Within harmonic transition-state theory on RPBE//rev-vdW-DF2, the surface reaction CH3C(CH2)(CH3)NH2_ads → CH3C(CH)(CH3)NH2_ads + H_ads on single-crystal Ru(0001) is found to have a log10(k_f/s⁻¹) at 200 °C of 10.0, a log10(k_f/s⁻¹) at 300 °C of 10.6, a log10(k_f/s⁻¹) at 400 °C of 11.0 and a log10 of the reverse reaction rate per site in s⁻¹ at unit coverages and 300 °C of 7.2.
Within harmonic transition-state theory on r²SCAN+rVV10//rev-vdW-DF2, the dissociation of Mo(NH3)F* into MoF* and NH3* on Mo/N-terminated β-Mo2N(001) (remark: the same calculation in rev-vdW-DF2 missed its lab check on barriers) is found to have a log10(k_f/s⁻¹) at 200 °C of 8.9, a log10(k_f/s⁻¹) at 300 °C of 9.5 and a log10(k_f/s⁻¹) at 400 °C of 10.0.
Within harmonic transition-state theory on optB88-vdW//rev-vdW-DF2, Ni(PF3)3* dissociation into Ni(PF3)2* and PF3* on the Al/Ni-terminated NiAl(110) surface (remark: the same calculation in rev-vdW-DF2 missed its lab check on barriers; an earlier saddle may be higher) is found to have a log10(k_f/s⁻¹) at 200 °C of 10.3, a log10(k_f/s⁻¹) at 300 °C of 10.7, a log10(k_f/s⁻¹) at 400 °C of 11.0 and a log10 of the reverse reaction rate per site in s⁻¹ at unit coverages and 300 °C of 8.0.
CHCHC* → CCHC* + H* on the Si/Ti-terminated C54-TiSi2(131) surface (lattice parameters a < b < c) was studied in harmonic transition-state theory on optB88-vdW//rev-vdW-DF2 (remark: the same calculation in rev-vdW-DF2 missed its lab check on barriers), where its log10(k_f/s⁻¹) at 200 °C equals 4.0, its log10(k_f/s⁻¹) at 300 °C equals 5.6, its log10(k_f/s⁻¹) at 400 °C equals 6.7 and its log10 of the reverse reaction rate per site in s⁻¹ at unit coverages and 300 °C equals 7.2.
Within harmonic transition-state theory on r²SCAN+rVV10//rev-vdW-DF2, CH3CH(CH3)NCHCH3* → CH3CH(CH3)NCCH3* + H* on Ni/Si-terminated NiSi(111) (remark: the same calculation in rev-vdW-DF2 missed its lab check on barriers) is found to have a log10(k_f/s⁻¹) at 200 °C of 8.8, a log10(k_f/s⁻¹) at 300 °C of 9.6, a log10(k_f/s⁻¹) at 400 °C of 10.2, a log10 of the reverse reaction rate per site in s⁻¹ at unit coverages and 300 °C of 6.9 and a log10 of the probability of reaction per surface impingement from the gas at 300 °C of 0.0.
Within harmonic transition-state theory on r²SCAN+rVV10//rev-vdW-DF2, the reaction MoCp(CO)2(NO)* + H* → Mo(CO)2(NO)* + CpH* on Mo(110) precovered with 4.6 H per nm² (1.75 nm² cell) (remark: the same calculation in rev-vdW-DF2 missed its lab check on clean surfaces' barriers; the barrier may be too high, as the path starts above the reactants' lowest state; the path may rise further; only an estimate, as no saddle converged; may be too fast, as any rise to the separated fragments isn't counted; further bonds break past the saddle) is found to have a log10 of the forward reaction rate per site in s⁻¹ at unit coverages and 200 °C of -23.9, a log10 of the forward reaction rate per site in s⁻¹ at unit coverages and 300 °C of -17.0 and a log10 of the forward reaction rate per site in s⁻¹ at unit coverages and 400 °C of -12.1.
the surface reaction CH2CHCH2_ads → CH2CHCH_ads + H_ads on single-crystal Ir(111) was studied in harmonic transition-state theory on RPBE//rev-vdW-DF2, where its log10(k_f/s⁻¹) at 200 °C equals 7.5, its log10(k_f/s⁻¹) at 300 °C equals 8.3, its log10(k_f/s⁻¹) at 400 °C equals 8.9 and its log10 of the reverse reaction rate per site in s⁻¹ at unit coverages and 300 °C equals 7.6.
the reaction AlH(N(CH3)2)2* → Al(N(CH3)2)2* + H* on Al/Sc-terminated Al3Sc(111) was studied in harmonic transition-state theory on rev-vdW-DF2 (remark: this method missed its lab check on barriers), where its log10(k_f/s⁻¹) at 200 °C equals 10.2, its log10(k_f/s⁻¹) at 300 °C equals 10.8, its log10(k_f/s⁻¹) at 400 °C equals 11.2, its log10 of the reverse reaction rate per site in s⁻¹ at unit coverages and 300 °C equals 9.1 and its log10 of the probability of reaction per surface impingement from the gas at 300 °C equals 0.0.
Within harmonic transition-state theory on r²SCAN+rVV10//rev-vdW-DF2, RhH(CO)4(ads) → RhH(CO)3(ads) + CO(ads) on Rh(111) (remark: the same calculation in rev-vdW-DF2 missed its lab check on barriers; a bond is so stretched that an adsorbate may be little more than its pieces; the barrier may be far too high, as the path may not begin at the reactant's lowest pose; it probably has a faster way to split; the slab's lower magnetic state isn't used) is found to have a log10(k_f/s⁻¹) at 200 °C of 9.3, a log10(k_f/s⁻¹) at 300 °C of 9.9 and a log10(k_f/s⁻¹) at 400 °C of 10.2.
the reaction Co(CO)* → Co* + CO* on Co/Si-terminated CoSi2(110) was studied in harmonic transition-state theory on RPBE//rev-vdW-DF2, where its log10(k_f/s⁻¹) at 200 °C equals 6.2, its log10(k_f/s⁻¹) at 300 °C equals 7.3, its log10(k_f/s⁻¹) at 400 °C equals 8.1 and its log10 of the reverse reaction rate per site in s⁻¹ at unit coverages and 300 °C equals 5.5.
Within harmonic transition-state theory on optB88-vdW//rev-vdW-DF2, SiClN(CH3)2(ads) → SiN(CH3)2(ads) + Cl(ads) on Si-terminated TaSi2(10-12) (remark: the same calculation in rev-vdW-DF2 missed its lab check on barriers) is found to have a log10(k_f/s⁻¹) at 200 °C of 6.5, a log10(k_f/s⁻¹) at 300 °C of 7.8, a log10(k_f/s⁻¹) at 400 °C of 8.6 and a log10 of the reverse reaction rate per site in s⁻¹ at unit coverages and 300 °C of 5.6.
Within harmonic transition-state theory on RPBE//rev-vdW-DF2, CH3NCH2(ads) → CH3NCH(ads) + H(ads) on Si-terminated NiSi2(111) is found to have a log10(k_f/s⁻¹) at 200 °C of 4.9, a log10(k_f/s⁻¹) at 300 °C of 6.3, a log10(k_f/s⁻¹) at 400 °C of 7.4, a log10 of the reverse reaction rate per site in s⁻¹ at unit coverages and 300 °C of 8.7 and a log10 of the probability of reaction per surface impingement from the gas at 300 °C of -6.5.
Within harmonic transition-state theory on RPBE//rev-vdW-DF2, AlH2I* → AlHI* + H* on Al/Ir-terminated IrAl(110) (remark: a bond is so stretched that an adsorbate may be little more than its pieces) is found to have a log10(k_f/s⁻¹) at 200 °C of 12.7, a log10(k_f/s⁻¹) at 300 °C of 12.8, a log10(k_f/s⁻¹) at 400 °C of 12.9 and a log10 of the reverse reaction rate per site in s⁻¹ at unit coverages and 300 °C of 9.9.
Within harmonic transition-state theory on rev-vdW-DF2, the reaction Ti(CH3)Cl3* + Al* → Ti(CH3)Cl2* + AlCl* on Al-terminated γ-TiAl(110) (remark: this method missed its lab check on barriers) is found to have a log10 of the forward reaction rate per site in s⁻¹ at unit coverages and 200 °C of 10.3, a log10 of the forward reaction rate per site in s⁻¹ at unit coverages and 300 °C of 10.7, a log10 of the forward reaction rate per site in s⁻¹ at unit coverages and 400 °C of 11.0 and a log10 of the reverse reaction rate per site in s⁻¹ at unit coverages and 300 °C of 6.6.
bond scission in Ta(HBr)(NH)Br3* to give Ta(NH)Br3* and HBr* on the N-terminated ε-TaN(10-11) slab was studied in harmonic transition-state theory on RPBE//rev-vdW-DF2, where its log10(k_f/s⁻¹) at 200 °C equals 13.0, its log10(k_f/s⁻¹) at 300 °C equals 13.1, its log10(k_f/s⁻¹) at 400 °C equals 13.1 and its log10 of the reverse reaction rate per site in s⁻¹ at unit coverages and 300 °C equals 5.5.
the reaction CoCp(CO)2* + O* → Co(cyclo[CCHCHCHCH])(CO)2* + OH* on Co(0001) was studied in harmonic transition-state theory on rev-vdW-DF2 (remark: this method missed its lab check on barriers), where its log10 of the forward reaction rate per site in s⁻¹ at unit coverages and 200 °C equals 1.4, its log10 of the forward reaction rate per site in s⁻¹ at unit coverages and 300 °C equals 3.4, its log10 of the forward reaction rate per site in s⁻¹ at unit coverages and 400 °C equals 4.9 and its log10 of the reverse reaction rate per site in s⁻¹ at unit coverages and 300 °C equals 4.2.
Within harmonic transition-state theory on RPBE//rev-vdW-DF2, the reaction Ti(CH3CH(CH3)O)* → Ti(CH3C(CH3)O)* + H* on N/Ti-terminated TiN(100) (remark: the barrier may be too low, as DFT didn't follow the whole path) is found to have a log10(k_f/s⁻¹) at 200 °C of 5.6, a log10(k_f/s⁻¹) at 300 °C of 6.9, a log10(k_f/s⁻¹) at 400 °C of 7.8 and a log10 of the reverse reaction rate per site in s⁻¹ at unit coverages and 300 °C of 13.0.
the reaction B2* → 2 B* on Al-terminated Al3Ti(110) was studied in harmonic transition-state theory on RPBE//rev-vdW-DF2 (remark: the saddle has no imaginary mode on a rigid slab; a lower path, on which other bonds change too, may exist), where its log10(k_f/s⁻¹) at 200 °C equals -10.5, its log10(k_f/s⁻¹) at 300 °C equals -6.3 and its log10(k_f/s⁻¹) at 400 °C equals -3.4.
Within harmonic transition-state theory on r²SCAN+rVV10//rev-vdW-DF2, Al(CH3)F2(ads) → Al(CH3)F(ads) + F(ads) on Al-terminated Al3Ta(110) (remark: the same calculation in rev-vdW-DF2 missed its lab check on barriers) is found to have a log10(k_f/s⁻¹) at 200 °C of 4.8, a log10(k_f/s⁻¹) at 300 °C of 6.4, a log10(k_f/s⁻¹) at 400 °C of 7.3, a log10 of the reverse reaction rate per site in s⁻¹ at unit coverages and 300 °C of 13.1 and a log10 of the probability of reaction per surface impingement from the gas at 300 °C of 0.0.
Within harmonic transition-state theory on optB88-vdW//rev-vdW-DF2, the reaction cyclo[CH(Si)CHCHCHCH]* → (Cp)* + Si* on Ru/Si-terminated CsCl-type RuSi(110) (remark: the same calculation in rev-vdW-DF2 missed its lab check on barriers) is found to have a log10(k_f/s⁻¹) at 200 °C of 7.5, a log10(k_f/s⁻¹) at 300 °C of 8.5, a log10(k_f/s⁻¹) at 400 °C of 9.2 and a log10 of the reverse reaction rate per site in s⁻¹ at unit coverages and 300 °C of 10.4.
Within harmonic transition-state theory on optB88-vdW//rev-vdW-DF2, P2* → 2 P* on Al/Co-terminated CoAl(110) (remark: the same calculation in rev-vdW-DF2 missed its lab check on barriers; the saddle has no imaginary mode on a rigid slab) is found to have a log10(k_f/s⁻¹) at 200 °C of 11.1, a log10(k_f/s⁻¹) at 300 °C of 11.4, a log10(k_f/s⁻¹) at 400 °C of 11.6 and a log10 of the reverse reaction rate per site in s⁻¹ at unit coverages and 300 °C of 4.9.